Computed values

| crystal | symmetry | system | functional | result |
|---|---|---|---|---|
| TaNbN2 | Pmm2 | +1.2% biaxial strain in the (100) plane | GGA-PBE | largest Ta–ligand distance in the first coordination shell 2.250 Å; lattice strain perpendicular to the (100) planes -0.406 % |
| Ti2TaVSi4 | Pmmm | uniaxial strain ε = +2.4% along [100] | GGA-PBEsol | largest Ta–ligand distance in the first coordination shell 2.860 Å; mean transverse strain ε_trans -0.805 % |
| TaPtSe4 | P2/m | under 2 GPa | PBE+D3(BJ) | largest Ta–ligand distance in the first coordination shell 2.597 Å; relative volume change -4.317 % |
| ordered Ta0.25Nb0.75C | C2/m | under 4.5 GPa | r²SCAN | largest Ta–ligand distance in the first coordination shell 2.217 Å; relative volume change -1.361 % |
| TaWMo2S8 | Imm2 | - | r2SCAN+D3(BJ) | largest Ta–ligand distance in the first coordination shell 2.449 Å |
| Ta5Nb | P2/m | +2.4% uniaxial strain along [001] | GGA-PBEsol | largest Ta–ligand distance in the first coordination shell 3.357 Å; mean transverse strain ε_trans -0.797 % |
| LaYTa2O8 | P2 | -2% biaxial strain in the (010) plane | GGA-PBEsol | largest Ta–ligand distance in the first coordination shell 2.190 Å; lattice strain perpendicular to the (010) planes 2.121 % |
| TaMo3Se8 | Imm2 | - | PBE+D3(BJ) | largest Ta–ligand distance in the first coordination shell 2.567 Å |
| ordered Ta0.25Nb0.75O2 | Pmmm | - | r²SCAN | largest Ta–ligand distance in the first coordination shell 2.055 Å |
| Ta2O5 | Pmmn | (100) plane strained biaxially by -2.25% | GGA-PBE | largest Ta–ligand distance in the first coordination shell 2.185 Å; lattice strain perpendicular to the (100) planes 1.628 % |
| Ta2Mo3Co3 | Amm2 | under 3 GPa | GGA-PBE | largest Ta–ligand distance in the first coordination shell 3.124 Å; relative volume change -1.298 % |
| La3TaO7 | Cmmm | -0.5% biaxial strain in the (001) plane | GGA-PBE | largest Ta–ligand distance in the first coordination shell 2.018 Å; lattice strain perpendicular to the (001) planes 0.306 % |
| TaNbV2O10 | Pm | uniaxial strain ε = +1% along [010] | GGA-PBE | largest Ta–ligand distance in the first coordination shell 2.229 Å; mean transverse strain ε_trans -0.311 % |
| TiTa5Ru6 | P2/m | under 12 GPa | r²SCAN | largest Ta–ligand distance in the first coordination shell 2.891 Å; relative volume change -4.082 % |
| TaNb3As2P2 | Pmm2 | -1.2% uniaxial strain along [001] | r²SCAN | largest Ta–ligand distance in the first coordination shell 2.606 Å; mean transverse strain ε_trans 0.317 % |
| Ta2WMoS8 | Pmm2 | uniaxial strain ε = +1.6% along [100] | PBE+D3(BJ) | largest Ta–ligand distance in the first coordination shell 2.460 Å; mean transverse strain ε_trans -0.271 % |